Calculated properties

Formula; Space group; Case; Method; Work function [eV]
AgIn; P3m1; (11-20) surface, 6.2 Å film; DFT (PBEsol); 4.29